DFT results

According to PBE0-D3(BJ)//ωB97X-D3(BJ), the gas-phase ligand exchange WH2Cp2 + AlH3 → WH3Cp + AlH2Cp (remark: not checked against measurements; a ground state's spin is unsure; strong spin-orbit coupling is left out) has a ΔH<sub>rxn</sub> at 298 K of 240.9 kJ/mol.
According to r2SCAN-D4//ωB97X-D3(BJ), the gas-phase reaction Si(CH3)2(N(CH3)2)2 + cyclo[CH2SiH2CH2SiH2] → Si(CH3)2(N(CH3)2)(CH2SiH2CH2SiH2N(CH3)2) (second reactant: a molecular model of a carbosilane ring of two Si; surface modeled: a low-k organosilicate) (remark: not checked against measurements) has a ΔH<sub>rxn</sub> at 298 K of -82.7 kJ/mol.
According to ωB97M-V//ωB97X-D3(BJ), the oxidative addition reaction Rh(CH<sub>2</sub>CHCH<sub>2</sub>)(CO)<sub>2</sub> + HCl → RhH(CH<sub>2</sub>CHCH<sub>2</sub>)Cl(CO)<sub>2</sub> in the gas phase (remark: this method missed its lab check on transition metals' reaction enthalpies; the path may end in a higher isomer of the product) has a ΔH<sub>rxn</sub> at 298 K of -28.3 kJ/mol, a Gibbs free energy change for the reaction at 100 °C and 1 bar of 29.0 kJ/mol, a Gibbs free energy change for the reaction at 200 °C and 1 bar of 44.5 kJ/mol, a Gibbs free energy change for the reaction at 300 °C and 1 bar of 59.9 kJ/mol and a Gibbs free energy change for the reaction at 400 °C and 1 bar of 75.2 kJ/mol.
According to CCSD(T)//PBE0-D3(BJ), the gas-phase reaction Hf(tBu)Cl3 → HfHCl3 + Me2C=CH2 (remark: not checked against measurements) has an enthalpy of reaction at 298 K of 114.2 kJ/mol.
At the ωB97M-V//ωB97X-D3(BJ) level, the ligand redistribution ReCl<sub>5</sub>(g) + Si<sub>2</sub>H<sub>6</sub>(g) → ReHCl<sub>4</sub>(g) + SiH<sub>3</sub>SiH<sub>2</sub>Cl(g) (remark: not checked against measurements; strong spin-orbit coupling is left out) shows a ΔH<sub>rxn</sub> at 298 K of -31.2 kJ/mol, a Gibbs free energy change for the reaction at 100 °C and 1 bar of -43.7 kJ/mol, a Gibbs free energy change for the reaction at 200 °C and 1 bar of -46.7 kJ/mol, a Gibbs free energy change for the reaction at 300 °C and 1 bar of -49.7 kJ/mol and a Gibbs free energy change for the reaction at 400 °C and 1 bar of -52.5 kJ/mol.
According to PW6B95-D3(BJ)//ωB97X-D3(BJ), the ligand redistribution MoF<sub>6</sub>(g) + SiH(CH<sub>3</sub>)<sub>3</sub>(g) → MoHF<sub>5</sub>(g) + SiF(CH<sub>3</sub>)<sub>3</sub>(g) (remark: not checked against measurements) has a ΔH<sub>rxn</sub> at 298 K of -39.6 kJ/mol.
According to r2SCAN-D4//PBE0-D3(BJ), the gas-phase reaction SiF2(CH3)2 → C2H6 + SiF2 (remark: not checked against measurements) has an enthalpy of reaction at 298 K of 231.6 kJ/mol.
At the CCSD(T)//ωB97X-D3(BJ) level, the ligand redistribution AlH(CH<sub>3</sub>)<sub>2</sub>(g) + BCl<sub>3</sub>(g) → AlH(CH<sub>3</sub>)Cl(g) + BCl<sub>2</sub>CH<sub>3</sub>(g) (remark: not checked against measurements) shows a ΔH<sub>rxn</sub> at 298 K of -110.6 kJ/mol.
According to optB88-vdW//PBE0-D3(BJ), the gas-phase reaction Rh(EtCp)(cod) → Rh(cyclo[C(CH2)CHCHCHCH])(cod) + CH3 (cod: 1,5-cyclooctadiene) (remark: not checked against measurements) has an enthalpy of reaction at 298 K of 304.2 kJ/mol.
At the PBE0-D3(BJ)//ωB97X-D3(BJ) level, the gas-phase abstraction Ni(acac)2 + Cl → Ni(CH3C(O)CHC(CH2)O)(acac) + HCl (acac: acetylacetonate) (remark: the same calculation in ωB97M-V missed its lab check on transition metals' reaction enthalpies; a ground state's spin is unsure) shows a ΔH<sub>rxn</sub> at 298 K of -44.8 kJ/mol.
At the PBE0-D3(BJ)//ωB97X-D3(BJ) level, the gas-phase reaction HfCpCl3 + Si(OH)3(Si(OH)3) → Hf(Si(OH)3)CpCl2 + SiCl(OH)3 (second reactant: a molecular model of an oxygen vacancy, which is an Si-Si bond; surface modeled: silica) (remark: not checked against measurements) shows a ΔH<sub>rxn</sub> at 298 K of 75.9 kJ/mol.
According to ωB97M-V//PBE0-D3(BJ), the gas-phase reaction Fe(acac)3 + H2O → Fe(OH)(acac)2 + Hacac (acac: acetylacetonato) (remark: not checked against measurements; a ground state's spin is unsure) has an enthalpy of reaction at 298 K of 60.2 kJ/mol, a Gibbs free energy change of the reaction at 298 K and 1 bar of 42 kJ/mol, a Gibbs free energy change of the reaction at 500 K and 1 bar of 29 kJ/mol and a Gibbs free energy change of the reaction at 700 K and 1 bar of 15 kJ/mol.
According to r2SCAN-D4//ωB97X-D3(BJ), the gas-phase formation of Co(CH<sub>3</sub>O)(CO)<sub>3</sub> and CH<sub>3</sub>CHCH<sub>2</sub> from Co(CH<sub>2</sub>CHCH<sub>2</sub>)(CO)<sub>3</sub> and CH<sub>3</sub>OH by protonolysis (remark: the same calculation in ωB97M-V missed its lab check on transition metals' reaction enthalpies) has a ΔH<sub>rxn</sub> at 298 K of 73.7 kJ/mol.
At the PW6B95-D3(BJ)//ωB97X-D3(BJ) level, TaCl<sub>5</sub> + Si<sub>2</sub>H<sub>6</sub> → Ta(SiH<sub>3</sub>)Cl<sub>4</sub> + SiH<sub>3</sub>Cl (silylation, gas phase) (remark: not checked against measurements) shows a ΔH<sub>rxn</sub> at 298 K of 31.9 kJ/mol.
At the PW6B95-D3(BJ)//ωB97X-D3(BJ) level, the gas-phase reaction Si(CH3)2(N(CH3)2)2 + Si(OH)(OSiH3)3 → Si(CH3)2(N(CH3)2)(OSi(OSiH3)3) + HN(CH3)2 (second reactant: a molecular model of a lone silanol; surface modeled: silica) (remark: not checked against measurements) shows a ΔH<sub>rxn</sub> at 298 K of -89.8 kJ/mol.
According to ωB97M-V//PBE0-D3(BJ), the gas-phase reaction P(NEtMe)3 → P(NHMe)(NEtMe)2 + C2H4 (remark: not checked against measurements) has an enthalpy of reaction at 298 K of 77.0 kJ/mol, a Gibbs free energy change of the reaction at 298 K and 1 bar of 27 kJ/mol, a Gibbs free energy change of the reaction at 500 K and 1 bar of -9 kJ/mol and a Gibbs free energy change of the reaction at 700 K and 1 bar of -44 kJ/mol.
According to ωB97M-V//PBE0-D3(BJ), the gas-phase reaction Pt(PF3)4 → Pt(PF3)3 + PF3 (remark: not checked against measurements) has an enthalpy of reaction at 298 K of 114.6 kJ/mol.
At the PW6B95-D3(BJ)//ωB97X-D3(BJ) level, the gas-phase abstraction Ti(N(CH3)2)3Cp + H → Ti(CH3NCH2)(N(CH3)2)2Cp + H2 (remark: the same calculation in ωB97M-V missed its lab check on transition metals' reaction enthalpies) shows a ΔH<sub>rxn</sub> at 298 K of -102.7 kJ/mol.
According to ωB97M-V//PBE0-D3(BJ), the gas-phase reaction Cd(NEt2)2 → CdH(NEt2) + EtN=CHMe (remark: not checked against measurements) has an enthalpy of reaction at 298 K of 53.5 kJ/mol, a Gibbs free energy change of the reaction at 298 K and 1 bar of 1 kJ/mol, a Gibbs free energy change of the reaction at 500 K and 1 bar of -39 kJ/mol and a Gibbs free energy change of the reaction at 700 K and 1 bar of -78 kJ/mol.
According to ωB97M-V//ωB97X-D3(BJ), the gas-phase silylation Pt(acac)2 + SiH4 → Pt(SiH3)(acac) + Hacac (Hacac: acetylacetone (enol), acac: acetylacetonate) (remark: not checked against measurements; a species has a lower, rearranged form) has a ΔH<sub>rxn</sub> at 298 K of 97.8 kJ/mol, a Gibbs free energy change for the reaction at 100 °C and 1 bar of 66.2 kJ/mol, a Gibbs free energy change for the reaction at 200 °C and 1 bar of 57.3 kJ/mol, a Gibbs free energy change for the reaction at 300 °C and 1 bar of 48.2 kJ/mol and a Gibbs free energy change for the reaction at 400 °C and 1 bar of 39.1 kJ/mol.
At the r2SCAN-D4//ωB97X-D3(BJ) level, Zn(CH<sub>3</sub>)<sub>2</sub> + SiH<sub>4</sub> → Zn(SiH<sub>3</sub>)(CH<sub>3</sub>) + CH<sub>4</sub> (silylation, gas phase) (remark: not checked against measurements) shows a ΔH<sub>rxn</sub> at 298 K of -39.9 kJ/mol.
According to r2SCAN-D4//PBE0-D3(BJ), the gas-phase reaction CH3CHNC(CH3)NC(CH2)CH3 → CH3CHNC(CH3)NH + CH2CCH2 (remark: not checked against measurements) has an enthalpy of reaction at 298 K of 139.9 kJ/mol.
According to CCSD(T)//PBE0-D3(BJ), the gas-phase reaction Al(N(CH3)2)F2 → Al(CH3N)F2 + CH3 (remark: not checked against measurements) has an enthalpy of reaction at 298 K of 374.0 kJ/mol.
At the ωB97M-V//ωB97X-D3(BJ) level, the formation of OsO<sub>2</sub>(HCOO)(OH) from OsO<sub>4</sub> and HCHO via gas-phase addition (remark: not checked against measurements) shows a ΔH<sub>rxn</sub> at 298 K of -194.3 kJ/mol, a Gibbs free energy change for the reaction at 100 °C and 1 bar of -143.7 kJ/mol, a Gibbs free energy change for the reaction at 200 °C and 1 bar of -129.9 kJ/mol, a Gibbs free energy change for the reaction at 300 °C and 1 bar of -116.2 kJ/mol and a Gibbs free energy change for the reaction at 400 °C and 1 bar of -102.7 kJ/mol.